Calculated properties

compound	case	theory	remark	core-level Cl 2p3/2 binding-energy shift (relative to Cl bonded to Al in gaseous AlMeCl2) [eV]	initial-state part of the Cl 2p3/2 shift (relative to Cl bonded to Al in gaseous AlMeCl2) [eV]	final-state (screening) part of the Cl 2p3/2 shift (relative to Cl bonded to Al in gaseous AlMeCl2) [eV]
amorphous HfO2 bearing 6.7 OH groups per square nanometer	Cl atom (bonded to Al; accepting an H bond from O) of intact adsorbed AlMeCl2, areal coverage of 0.84 per square nanometer	r2SCAN ΔSCF on r2SCAN+rVV10 geometries	not checked against measurements; one small patch, and a learned potential made the glass; partly dissociated, with a bond stretched by over 18%	-2.90	-1.60	-1.30